Simulation summary

1. gaseous CrO2, name: chromium dioxide: ωB97M-V without VV10//ωB97X-D3(BJ) dipole moment 4.24 D
2. gaseous La(OH)3: PBE0-D3(BJ) dipole moment 1.57 D, HOMO energy -7.85 eV, calculated HOMO-LUMO gap 6.74 eV, zero-point energy 93.9 kJ/mol, standard entropy at 298 K 359 J/(mol K), harmonic wavenumber of the strongest infrared band 518 cm-1
3. gaseous LaCp3(OH2): PBE0-D3(BJ) dipole moment 3.11 D, HOMO energy -5.77 eV, calculated HOMO-LUMO gap 4.79 eV, zero-point energy 720.5 kJ/mol, standard entropy at 298 K 574 J/(mol K), harmonic wavenumber of the strongest infrared band 779 cm-1
4. Cl + Os system (two neutral atoms in free space), lowest electronic state found, positive if the Os end is positive: scalar-relativistic r²SCAN dipole moment (1.3 Å apart) 0.22 D, dipole moment (1.4 Å apart) 0.22 D, dipole moment (1.5 Å apart) 0.69 D, dipole moment (1.6 Å apart) 0.70 D, dipole moment (1.8 Å apart) 0.95 D, dipole moment (2 Å apart) 1.54 D
5. gaseous Si(CH2tBu)F3, name: trifluoro(neopentyl)silane: ωB97M-V without VV10//ωB97X-D3(BJ) dipole moment 2.71 D
6. gaseous WF5Br: PBE0-D3(BJ) dipole moment 1.25 D, HOMO energy -9.75 eV, calculated HOMO-LUMO gap 5.03 eV, zero-point energy 33.8 kJ/mol, standard entropy at 298 K 390 J/(mol K), harmonic wavenumber of the strongest infrared band 706 cm-1
7. gaseous SiH3OH: ωB97X-D3(BJ) dipole moment 1.35 D
8. gaseous CoCp(C2H4), name: (cyclopentadienyl)(ethylene)cobalt: ωB97M-V without VV10//ωB97X-D3(BJ) dipole moment 1.26 D
9. gaseous Rh(thd)(CO)2, name: dicarbonyl(2,2,6,6-tetramethyl-3,5-heptanedionato)rhodium: ωB97M-V without VV10//ωB97X-D3(BJ) dipole moment 2.57 D
10. gaseous LaCl2(NH2): PBE0-D3(BJ) dipole moment 3.12 D, HOMO energy -7.70 eV, calculated HOMO-LUMO gap 5.68 eV, zero-point energy 67.0 kJ/mol, standard entropy at 298 K 367 J/(mol K), harmonic wavenumber of the strongest infrared band 528 cm-1
11. gaseous Zr(MeCp)(OH)3: PBE0-D3(BJ) dipole moment 3.02 D, HOMO energy -7.01 eV, calculated HOMO-LUMO gap 6.69 eV, zero-point energy 391.9 kJ/mol, standard entropy at 298 K 475 J/(mol K), harmonic wavenumber of the strongest infrared band 371 cm-1
12. gaseous TiCp2Cl2, name: dichlorobis(cyclopentadienyl)titanium: ωB97M-V without VV10//ωB97X-D3(BJ) dipole moment 5.20 D
13. gaseous Si(CH3)3(OSiH2OSiH2N(CH3)2): ωB97X-D3(BJ) dipole moment 1.60 D
14. gaseous Sc(triaz)3, triaz: 1,3-diisopropyltriazenido: PBE0-D3(BJ) dipole moment 0.00 D, HOMO energy -6.14 eV, calculated HOMO-LUMO gap 4.90 eV, zero-point energy 1608.9 kJ/mol, standard entropy at 298 K 880 J/(mol K), harmonic wavenumber of the strongest infrared band 1398 cm-1
15. Al + Ba system (two neutral atoms in free space), lowest electronic state found, positive if the Ba end is positive: scalar-relativistic r²SCAN dipole moment (0.6 Å apart) 2.56 D, dipole moment (0.7 Å apart) 4.57 D, dipole moment (0.8 Å apart) 3.01 D, dipole moment (0.9 Å apart) 4.04 D, dipole moment (1 Å apart) 4.35 D, dipole moment (1.1 Å apart) 5.19 D
16. gaseous SnCl3(OiPr): PBE0-D3(BJ) dipole moment 2.24 D, HOMO energy -8.56 eV, calculated HOMO-LUMO gap 5.91 eV, zero-point energy 266.9 kJ/mol, standard entropy at 298 K 467 J/(mol K), harmonic wavenumber of the strongest infrared band 1142 cm-1
17. gaseous [Al(NMe2)3]2, name: tris(dimethylamido)aluminium dimer: ωB97M-V without VV10//ωB97X-D3(BJ) dipole moment 0.88 D
18. gaseous SiHCl2, name: dichlorosilyl radical: ωB97M-V without VV10//ωB97X-D3(BJ) dipole moment 1.06 D
19. gaseous GaH(AsH3), name: (arsine)hydridogallium: ωB97M-V without VV10//ωB97X-D3(BJ) dipole moment 1.69 D
20. gaseous Cu(tfac)2, from the crystal with space group P-1, 1 formula unit per primitive cell: rev-vdW-DF2 dipole moment 0.00 D, lowest harmonic wavenumber 8 cm-1, mean Cu-O bond length 1.926 Å
21. gaseous Ir(allyl)(CO)2: PBE0-D3(BJ) dipole moment 2.84 D, HOMO energy -6.72 eV, calculated HOMO-LUMO gap 4.78 eV, zero-point energy 231.5 kJ/mol, standard entropy at 298 K 391 J/(mol K), harmonic wavenumber of the strongest infrared band 2096 cm-1
22. He + Pd system (two neutral atoms in free space), lowest electronic state found, positive if the Pd end is positive: scalar-relativistic r²SCAN dipole moment (1.3 Å apart) 1.17 D, dipole moment (1.4 Å apart) 0.91 D, dipole moment (1.5 Å apart) 0.68 D, dipole moment (1.6 Å apart) 0.48 D, dipole moment (1.8 Å apart) 0.19 D, dipole moment (2 Å apart) 0.02 D
23. S + Sr system (two neutral atoms in free space), lowest electronic state found, positive if the Sr end is positive: scalar-relativistic r²SCAN dipole moment (0.5 Å apart) 2.66 D, dipole moment (0.6 Å apart) 3.27 D, dipole moment (0.7 Å apart) 3.24 D, dipole moment (0.8 Å apart) 2.57 D, dipole moment (0.9 Å apart) 2.12 D, dipole moment (1 Å apart) 1.99 D
24. gaseous Al(CH3CH(CH3)O)(SiH3)(CH3): ωB97X-D3(BJ) dipole moment 0.62 D
25. gaseous HfEt(OMe)3: PBE0-D3(BJ) dipole moment 1.77 D, HOMO energy -6.57 eV, calculated HOMO-LUMO gap 6.24 eV, zero-point energy 492.3 kJ/mol, standard entropy at 298 K 548 J/(mol K), harmonic wavenumber of the strongest infrared band 1224 cm-1
26. gaseous ZrF2(OH), name: difluoro(hydroxo)zirconium: ωB97M-V without VV10//ωB97X-D3(BJ) dipole moment 2.49 D
27. gaseous SbH2(OiPr), name: dihydrido(isopropoxo)antimony: ωB97M-V without VV10//ωB97X-D3(BJ) dipole moment 1.01 D
28. gaseous AlMe(OMe)2: PBE0-D3(BJ) dipole moment 1.06 D, HOMO energy -7.76 eV, calculated HOMO-LUMO gap 7.29 eV, zero-point energy 314.7 kJ/mol, standard entropy at 298 K 416 J/(mol K), harmonic wavenumber of the strongest infrared band 1225 cm-1
29. gaseous NbO2(OH), name: hydroxodioxoniobium: ωB97M-V without VV10//ωB97X-D3(BJ) dipole moment 4.68 D
30. gaseous NiHCp: ωB97X-D3(BJ) dipole moment 1.99 D
31. gaseous Cu(NEt2): PBE0-D3(BJ) dipole moment 2.07 D, HOMO energy -5.14 eV, calculated HOMO-LUMO gap 3.04 eV, zero-point energy 359.9 kJ/mol, standard entropy at 298 K 373 J/(mol K), harmonic wavenumber of the strongest infrared band 2918 cm-1
32. Kr + Rb system (two neutral atoms in free space), lowest electronic state found, positive if the Rb end is positive: scalar-relativistic r²SCAN dipole moment (2.2 Å apart) -0.57 D, dipole moment (2.4 Å apart) -1.17 D, dipole moment (2.6 Å apart) -1.64 D, dipole moment (2.8 Å apart) -1.88 D, dipole moment (3 Å apart) -1.95 D, dipole moment (3.25 Å apart) -1.86 D